Computed values

formula  space group  case  functional  remark  result
clean (10-10) facet of GaN  -  ordered monolayer of the amine C6H7N (R-NH2 → RNH2*, R = phenyl), 2.43 molecules per nm², 2 per cell  rev-vdW-DF2  this kind of calculation missed its lab check; protons moved, so the layer isn't quite the equation's product  height of the monolayer's topmost atom above that of the uncoated surface, excluding hydrogen atoms 3.8 Å
In-Ga-Zn oxide (amorphous, 1:1:2 metal atomic ratio)  -  O atom (bonded to 1 Ga and 3 Zn; 2.71 Å from the defect) at an O vacancy with one H 3.4 Å away (charge -1; as H on metal; the missing O was bonded to 1 Ga and 3 Zn; the metals nearest to the vacant site are Zn at 1.5 Å, Ga at 1.6 Å, Zn at 2.8 Å, Zn at 3.3 Å and Zn at 3.4 Å)  LAK on r2SCAN geometries  such values missed their lab check; a learned potential made the glass; metals trap two of the electrons, and in HSE06 such forms are almost never as stable as charge +1  C_Q (e²qQ/h) of ¹⁷O 2.29 MHz
Mo  Im-3m  randomly placed Re atoms on Mo sites, 25.0 per 100 lattice sites  PBEsol  -  ρ_calc 13.1 g/cm^3; volume change relative to the perfect crystal with the same number of lattice sites (uncertainty at least 0.5 percentage points) -1.0 %
MgF2(110)  -  ligand transfer F* + AlCl(CH3)2 → CH3* + AlFCl(CH3), which hands CH3 to a top Mg atom (originally bonded to 5 F), 1.58 nm² cell  r2SCAN+rVV10  -  zero-point energy correction to the pre-reaction adsorption energy 0.06 eV
A-type La2O3  -  Co_La defect, net spin 4 μB at charge 0 and 3 μB at charge -1  DD-r2SCAN  the host also self-traps holes; such values missed their lab check  E_em for hole capture at q = -1 (vertical, if radiative) 1.21 eV; vertical photoionisation energy for hole release from charge state 0 3.86 eV
Si at the Σ5 CSL twist boundary on the (001) plane of fcc Cu  -  1.56 solute atoms per nm²  r2SCAN  this method missed its lab check  E_seg at the most stable site (reference: most stable site in bulk Cu, negative = bound) -0.14 eV
bond-breaking step RuOF4* → RuOF3* + fluorine adatom on ruthenium (0001) with a preadsorbed NH density of 7.9 nm⁻²  -  1.02 nm² cell  harmonic transition-state theory on r2SCAN+rVV10//rev-vdW-DF2  the same calculation in rev-vdW-DF2 missed its lab check on clean surfaces' barriers; the layer rearranges into a higher form than its reference, and a lower one may exist; the barrier may be too high, as the path starts above the reactants' lowest state; may be too fast, as any rise to the separated fragments isn't counted  log10 k_fwd (s⁻¹) at 200 °C 3.3; log10 k_fwd (s⁻¹) at 300 °C 5.1; log10 k_fwd (s⁻¹) at 400 °C 6.3
gaseous RuHCl4I  -  -  ωB97M-V//ωB97X-V  the singlet is spin-contaminated, so the true gap may be twice this; spin-contaminated; a species has a lower, rearranged form  singlet–triplet energy difference (singlet minus triplet) 39.5 kJ mol⁻¹